r2SCAN+rVV10 gives C11H13BrO3 [C2] a me* (DOS) of 4.8 mₑ, a NC (300 K) of 2.7e+20 per cm³, an energy offset of the second conduction band from the first of 0.03 eV, a hole effective mass mh* of 18 mₑ, an effective hole mass for density of states calculations of 9.2 mₑ and an effective density of states in the valence band at 300 K of 7e+20 per cm³.

r2SCAN meta-GGA gives CeCu2O10RuSr2Y [I4mm] an average volume per atom of 12.3 Å³ per atom.

r2SCAN+U predicts that CaF4Mn [I4/mcm] has a band gap pressure coefficient of 98.8 meV/GPa, a calculated band gap volume deformation potential of -6.89 eV, a calculated volume deformation potential of the minimum direct band gap of -6.13 eV, a volume dependence of the magnetic moment, ∂ln m/∂ln V of 0.07 and a bulk modulus −V(∂P/∂V) of 69.7 GPa.

r2SCAN+rVV10 shifted to the HSE06 gap predicts that C9H16ClNO5 [P-1] has a zero-frequency electronic refractive index of 1.67, an electronic contribution to the dielectric constant of 2.80, a RI at 589 nm of 1.70, a Δn (long-wavelength limit) of 0.168, a Δn at 589 nm of 0.191 and an Abbe value of 31.